First-principles data

Na$_3$VO$_4$ [Pmn2$_1$]; HSE06, without spin-orbit coupling; calculated absorber energy bandgap (E$_g$) in the photodiode 5.75 eV
Sr(NO$_3$)$_2$ [Pa$\bar{3}$]; HSE06, with r2SCAN's spin-orbit correction; calculated absorber energy bandgap (E$_g$) in the photodiode 5.88 eV
YInSe$_3$ [R3m]; HSE06, with r2SCAN's spin-orbit correction; calculated absorber energy bandgap (E$_g$) in the photodiode 1.35 eV
ruarsite (RuAsS) [P2$_1$/c]; HSE06, with r2SCAN's spin-orbit correction; calculated absorber energy bandgap (E$_g$) in the photodiode 1.56 eV
Cu$_2$ZnSiTe$_4$ [I$\bar{4}$], wavelength: 630, thickness: 500, diameter: 5, bias: 0, gap: HSE06, bands: semilocal; HSE06, with r2SCAN's spin-orbit correction; calculated absorber energy bandgap (E$_g$) in the photodiode 1.11 eV
TlBiP2Se6 [P21/c]; HSE06, with r2SCAN's spin-orbit correction; calculated absorber energy bandgap (E$_g$) in the photodiode 1.48 eV
MgHgTe$_2$ [R3m], wavelength: 355, thickness: 2000, diameter: 80, bias: 5, gap: HSE06, bands: hse06; HSE06, with r2SCAN's spin-orbit correction; calculated absorber energy bandgap (E$_g$) in the photodiode 0.75 eV
monoclinic ScOF [P21/c], wavelength: 193, thickness: 2000, diameter: 50, bias: 3, gap: HSE06, bands: semilocal, electron mobility: 2, hole mobility: 1.5; HSE06, without spin-orbit coupling (remark: with an input set by hand); calculated absorber energy bandgap (E$_g$) in the photodiode 6.40 eV
Ca$_2$PbO$_4$ [Pbam]; HSE06, with r2SCAN's spin-orbit correction; calculated absorber energy bandgap (E$_g$) in the photodiode 2.76 eV
Ag2BeSnTe4 [I-4]; HSE06, with r2SCAN's spin-orbit correction; calculated absorber energy bandgap (E$_g$) in the photodiode 0.93 eV
MgCdGe2P4 [I-4], wavelength: 213, thickness: 1200, diameter: 40, bias: 3, gap: HSE06, bands: hse06; HSE06, with r2SCAN's spin-orbit correction; calculated absorber energy bandgap (E$_g$) in the photodiode 2.18 eV
HgIn$_2$O$_4$ [Fd$\bar{3}$m]; HSE06, with r2SCAN's spin-orbit correction; calculated absorber energy bandgap (E$_g$) in the photodiode 1.55 eV
Mg$_2$SnSiP$_4$ [I$\bar{4}$]; HSE06, with r2SCAN's spin-orbit correction; calculated absorber energy bandgap (E$_g$) in the photodiode 2.32 eV
Sr(OH)$_2$ [Pnma]; HSE06, with r2SCAN's spin-orbit correction; calculated absorber energy bandgap (E$_g$) in the photodiode 6.07 eV
BiSeCl [Pnma]; HSE06, with r2SCAN's spin-orbit correction; calculated absorber energy bandgap (E$_g$) in the photodiode 1.50 eV
Ca$_3$ZnTe$_4$ [P$\bar{4}$3m], wavelength: 355, thickness: 2000, diameter: 80, bias: 5, gap: HSE06, bands: semilocal, shift: 0.76; HSE06, with r2SCAN's spin-orbit correction and a shift set by hand (remark: with an input set by hand); calculated absorber energy bandgap (E$_g$) in the photodiode 3.20 eV